{"compound": "interstitial H in amorphous In-Ga-Zn-O with an In:Ga:Zn atomic ratio of 4:2:3", "system": "independent structural model 6 with 168 atoms", "method": "HSE06 (relaxed in HSE06)", "remark": "a learned potential made the glass; the activation energy is too high, to judge by measurements", "migration energy for long-range transport measured from the global-minimum site, charge state +1 [eV]": 1.18}